Re$_{2}$C (P6$_{3}$/mmc) by r²SCAN => mass density 18.48 g/cm3, decomposition energy (negative if stable) -30 meV/atom, energy of cohesion 7.65 eV atom⁻¹, density of states at the Fermi level 0.24 per eV per atom